Simulation summary

| Compound | Case | Theory | Remark | Result |
|---|---|---|---|---|
| F-covered AlN(0001) (3 F per 4 topmost Al) | surface Al atom (bonded to F and 3 N; 1.7 Å below the adsorbate-free surface's top heavy atom; one of 2 alike) beside reacted HBr (split into Br (on Al) and H (on F)), coverage 1.00 per nm² | r2SCAN ΔSCF on r2SCAN+rVV10 geometries | its lab check passed, but had no case like this; the slab has an unscreened polarization field; the slab's own field lowers the top's lines by roughly 0.55 eV against the substrate's; other products may be lower | Al 2p3/2 binding energy shift relative to the substrate peak -0.26 eV; ΔBE_initial(Al 2p3/2) vs. substrate peak -0.68 eV |
| (100)-oriented Si0.5Ge0.5 in the 2×1 dimer reconstruction with one chemisorbed Cl at every dimer atom | Al atom (in C4H10Al; bonded to 2 C, and to Cl of the surface) of reacted AlEt3 (split into C4H10AlCl (with Cl from the slab, with no bond to the surface) and C2H5 (on Si)), coverage 0.82 per nm² | HSE06 ΔSCF on r2SCAN+rVV10 geometries | not checked against measurements; one random arrangement of the alloy; other products may be lower | ΔBE(Al 2p3/2) relative to Al bound to 3 C in TEAl vapor -0.39 eV |
| bare a-Al2O3 | surface Al atom (bonded to 4 O; 2.4 Å below the adsorbate-free surface's top heavy atom) beside intact adsorbed ZnEt2, coverage 0.90 per nm² | r2SCAN ΔSCF on r2SCAN+rVV10 geometries | its lab check passed, but had no case like this; one small patch, and a learned potential made the glass; at best metastable, as a reacted form is lower; a bond of the surface opens | Al 2p3/2 binding energy shift relative to the substrate peak 0.15 eV; ΔBE_initial(Al 2p3/2) vs. substrate peak 0.14 eV; Al 2p3/2 final-state shift vs. the substrate line 0.01 eV |
| α-cristobalite SiO2(101) surface with 4.9 single silanol groups per nm² | Al atom (in C2H6Al; bonded to H and C, and to 2 O of the surface) of the adsorbed product of the step O-AlEt2* → O-AlHEt* + CH2=CH2 (earlier: AlEt3 monomer binds at O-H and loses Et as C2H6), coverage 0.61 per nm² | r2SCAN ΔSCF on r2SCAN+rVV10 geometries | not checked against measurements; the product may have lower forms | ΔBE(Al 2p3/2) relative to Al bound to 3 C in TEAl vapor 0.29 eV; initial-state part of the Al 2p3/2 shift (relative to Al bonded to 3 C in gaseous AlEt3) 0.78 eV; final-state (screening) part of the Al 2p3/2 shift (relative to Al bonded to 3 C in gaseous AlEt3) -0.49 eV |